DFT results

formula & space group & case & theory & remark & result \\
\hline
MgHgSe2 & Pm & +0.5% biaxial strain in the (001) plane & DFT (LDA) & - & hole mass (harmonic mean over directions) 0.468 m_e \\
NbTaTl$_{6}$O$_{8}$ & Amm2, No. 38 & - & DFT-PBE & - & hole mass (harmonic mean over directions) 0.605 m_e \\
SnSi$_{3}$ & P3, No. 143 & at the lattice parameters of GeSi$_{3}$ & mBJ & - & hole mass (harmonic mean over directions) 0.263 m_e \\
MoWO$_{6}$ & Pm, No. 6 & +2% (001) biaxial strain & DFT (LDA) & doubtful & hole mass (harmonic mean over directions) 1.793 m_e \\
AlIn$_{3}$O$_{6}$ & R3, No. 146 & - & DFT-PBE & doubtful & hole mass (harmonic mean over directions) 2.640 m_e \\
Cu$_{2}$CsBr$_{3}$ & Cmcm, No. 63 & - & GLLB-SC & - & hole mass (harmonic mean over directions) 1.569 m_e \\
Mo$_{2}$WS$_{4}$Se$_{2}$ & Cm, No. 8 & [010] axis strained uniaxially by +0.75% & GFN1-xTB (tight binding) & - & hole mass (harmonic mean over directions) 1.226 m_e \\
SnTiSr$_{2}$O$_{6}$ & I4/m, No. 87 & - & DFT-PBEsol & doubtful & hole mass (harmonic mean over directions) 1.780 m_e \\
YAgCs$_{2}$Cl$_{6}$ & Fm$\bar{3}$m, No. 225 & at the lattice parameters of Cs$_{2}$NaYCl$_{6}$ & DFT-PBEsol & - & hole mass (harmonic mean over directions) 0.864 m_e \\
Cu2GaAlO4 & P-3m1 & - & DFT-r2SCAN & doubtful & hole mass (harmonic mean over directions) 5.226 m_e \\
Ge3SiO8 & P2/m & +2% biaxial strain in the (100) plane, other dimensions held & PW91 & - & hole mass (harmonic mean over directions) 1.477 m_e; energy relative to the unstrained cell 12.50 meV/atom; mean in-plane stress, positive in tension 10.72 GPa \\
polar orthorhombic ZrO$_{2}$ & - & [001] axis strained uniaxially by -1.6% & DFT-PBE & - & hole mass (harmonic mean over directions) 1.917 m_e; energy relative to the unstrained cell 3.025 meV/atom; uniaxial stress, positive in tension -4.920 GPa \\
Cd3MgS2Se2 & P3m1 & - & SCAN & - & hole mass (harmonic mean over directions) 0.430 m_e \\
PbSnGe$_{2}$Se$_{4}$ & Pm, No. 6 & (001) in-plane biaxial strain of +2.25%, no out-of-plane cell relaxation & rVV10 & - & hole mass (harmonic mean over directions) 0.498 m_e; energy relative to the unstrained cell 6.730 meV/atom; mean in-plane stress, positive in tension 1.699 GPa \\
SnGe$_{3}$Se$_{4}$ & Pm, No. 6 & - & rev-vdW-DF2 & - & hole mass (harmonic mean over directions) 0.387 m_e \\
HfGeO$_{4}$ & P$\bar{4}$2$_{1}$m, No. 113 & - & DFT-PBEsol & - & hole mass (harmonic mean over directions) 1.873 m_e \\
Al$_{2}$GaScN$_{4}$ & Cm, No. 8 & - & PW91 & - & hole mass (harmonic mean over directions) 2.206 m_e \\
Hf$_{2}$SrBaO$_{6}$ & Pmm2, No. 25 & - & DFT-PBE & doubtful & hole mass (harmonic mean over directions) 1.331 m_e \\
AlGa$_{3}$O$_{6}$ & Cm, No. 8 & - & PBE+D3(BJ) & - & hole mass (harmonic mean over directions) 4.231 m_e \\
SnSi$_{11}$ & Cm, No. 8 & - & DFT-PBE & doubtful: the gap is so narrow that the bands may be inverted & hole mass (harmonic mean over directions) 0.215 m_e \\
ZnPbSSe & P3m1, No. 156 & - & DFT-PBE & - & hole mass (harmonic mean over directions) 0.810 m_e \\
Al$_{3}$In$_{2}$B$_{3}$N$_{8}$ & Pm, No. 6 & - & DFT-r2SCAN & - & hole mass (harmonic mean over directions) 0.623 m_e \\
Al$_{3}$As$_{2}$Sb & P3m1, No. 156 & at the lattice parameters of Ga$_{3}$As$_{2}$Sb & DFT-PBEsol & - & hole mass (harmonic mean over directions) 0.231 m_e; shear modulus (Hill average) 34.98 GPa; Young's modulus (Hill average) 89.62 GPa; elastic constant C11 120.8 GPa; elastic constant C12 43.91 GPa \\
Be$_{2}$MgN$_{2}$ & P$\bar{3}$m1, No. 164 & - & DFT (LDA) & - & hole mass (harmonic mean over directions) 0.761 m_e \\
Mo$_{2}$SSe$_{3}$ & P3m1, No. 156 & [0001] axis strained uniaxially by +3.6% & DFT-r2SCAN & - & hole mass (harmonic mean over directions) 1.405 m_e \\
WMo3Se6Te2 & P3m1 & - & optB88-vdW & - & hole mass (harmonic mean over directions) 1.219 m_e \\
Hf$_{2}$ScKO$_{6}$ & Amm2, No. 38 & - & DFT-PBEsol & - & hole mass (harmonic mean over directions) 1.759 m_e \\
In$_{3}$P$_{2}$As & Imm2, No. 44 & - & DFT (LDA) & doubtful: the gap is so narrow that the bands may be inverted & hole mass (harmonic mean over directions) 0.055 m_e \\
Hf$_{2}$PbBaO$_{6}$ & P4/mmm, No. 123 & (001) in-plane biaxial strain of -2.4%, no out-of-plane cell relaxation & r2SCAN+SOC & - & hole mass (harmonic mean over directions) 0.520 m_e; energy relative to the unstrained cell 24.24 meV/atom; mean in-plane stress, positive in tension -12.05 GPa \\
cubic AlP & - & +0.8% (110) biaxial strain & GLLB-SC & - & hole mass (harmonic mean over directions) 0.389 m_e \\
ZrHfSi$_{2}$O$_{8}$ & I$\bar{4}$, No. 82 & - & DFT-PBE & - & hole mass (harmonic mean over directions) 1.476 m_e \\
Ti$_{2}$AlAuO$_{6}$ & Pmm2, No. 25 & - & LDA+U & doubtful & hole mass (harmonic mean over directions) 6.830 m_e \\